Computed values

* gas-phase protolysis Cu(dmap)2 + CH3CH(CH3)OH → Cu(CH3CH(CH3)O)(dmap) + Hdmap, Hdmap: 1-dimethylamino-2-propanol, dmap: 1-dimethylamino-2-propoxide: ωB97X-D3(BJ) bond length r(Cu–O) (reactant 1, reacting bond) 1.88 Å, MBO of the reacting Cu–O bond in reactant 1 1.17, net charge on the Cu atom in reactant 1 by Hirshfeld partitioning 0.57 e, length of the hydrogen–oxygen bond that reacts in the second reactant 0.96 Å, BO_Mayer(H–O) of the reacting bond in reactant 2 0.98
* gas-phase ligand exchange Cu(P(CH3)3)(acac) + SiH2Cl2 → Cu(P(CH3)3)Cl + SiH2ClOC(CH3)(CHC(CH3)(O)), acac: acetylacetonate: ωB97X-D3(BJ) bond length r(Cu–O) (reactant 1, reacting bond) 1.99 Å, MBO of the reacting Cu–O bond in reactant 1 0.83, net charge on the Cu atom in reactant 1 by Hirshfeld partitioning 0.29 e, length of the silicon–chlorine bond that reacts in the second reactant 2.04 Å, BO_Mayer(Si–Cl) of the reacting bond in reactant 2 1.18, Hirshfeld (stockholder) charge of silicon in the second reactant 0.35 e
* the gas-phase ligand exchange Cu(acac)2 + AlI3 → Cu(acac)I + Al(acac)I2, acac: acetylacetonate: ωB97X-D3(BJ) bond length r(Cu–O) (reactant 1, reacting bond) 1.92 Å, MBO of the reacting Cu–O bond in reactant 1 1.16, net charge on the Cu atom in reactant 1 by Hirshfeld partitioning 0.65 e, length of the aluminum–iodine bond that reacts in the second reactant 2.43 Å, BO_Mayer(Al–I) of the reacting bond in reactant 2 1.29, Hirshfeld (stockholder) charge of aluminum in the second reactant 0.35 e